derived from Berry phases for the Born charges (r2SCAN+U) run on Mn2TiO4 in Imma finished: largest principal Born charge of Ti = 6.52 e
r2SCAN+rVV10 run on Cl₃NdSc in C2/m, no. 12 finished: lattice thermal conductivity along a at 300 K by the Boltzmann equation in r2SCAN = 1.55 W/(m K), lattice thermal conductivity along b at 300 K by the Boltzmann equation in r2SCAN = 7.68 W/(m K), lattice thermal conductivity along c at 300 K by the Boltzmann equation in r2SCAN = 2.24 W/(m K), free path beyond which half of the heat is carried at 300 K by the Boltzmann equation in r2SCAN = 28.0 nm, mean lattice thermal conductivity with one isotope of each element at 300 K by the Boltzmann equation in r2SCAN = 4.29 W/(m K), share of the heat-carrying phonons' scattering that is by four-phonon collisions at 300 K by the Boltzmann equation in r2SCAN = 6.4 %
hybrid DFT (HSE06) run on BiScTe₃ in R3m, no. 160 finished: calculated least direct gap = 1.44 eV, calculated band gap with spin-orbit coupling = 0.00 eV
DFT (r2SCAN) run on BSc₄Se₃ in Cmmm, no. 65 finished: volume = 19.1 Å³ per atom
Boltzmann equation in r2SCAN run on Ca₂O₈Sn₃ in C2/m, no. 12 finished: share of the lattice thermal conductivity that is tunnelling between modes at 300 K by the Boltzmann equation in r2SCAN = 2.56 %, ratio of the best direction's lattice thermal conductivity to the worst's at 300 K by the Boltzmann equation in r2SCAN = 1.75, lattice thermal conductivity in its worst direction at 300 K by the Boltzmann equation in r2SCAN = 7.33 W/(m K), mean width of the phonons, as a share of their frequency, at 300 K by the Boltzmann equation in r2SCAN = 1.28 %, mean lattice thermal conductivity in r2SCAN at 300 K = 10.52 W/(m K)
hybrid DFT (HSE06) run on PbB2Se4 in Pmna finished: calculated least direct gap = 0.91 eV, density = 6.09 g/cm³, energy above competing phases = 231 meV/atom
r2SCAN, from the optical spectrum run on Ba3Nb16O23 in Cmmm finished: plasma energy of the free electrons = 2.09 eV
DFT (r2SCAN) run on BHf₅Sn₃ (0001) surface in P6₃/mcm, no. 193 finished: surface energy = 1.77 J/m²
DFT (r2SCAN) run on Be₂Te₃Zn in Imm2, no. 44 finished: density = 5.27 g/cm³, energy above competing phases = 11 meV/atom, cohesive energy = 3.14 eV/atom
DFT (r2SCAN) run on Ag₅GaSn in C2/c, no. 15 finished: density = 9.42 g/cm³, energy above competing phases = 38 meV/atom, cohesive energy = 2.89 eV/atom, states at Fermi level = 0.27 per eV per atom
r2SCAN+DMFT at 600 K with a fixed double counting, paramagnetic, with an assumed rate for phonons run on Co₇Ni in Fm3̄m, no. 225 finished: resistivity at 600 K by DMFT = 23 μΩ cm
r2SCAN+rVV10 with the gap of HSE06, with independent particles run on Mg2Ge3O8 in P4332 finished: film's extinction coefficient k at 633 nm = 0.00, film's refractive index n at 633 nm = 1.78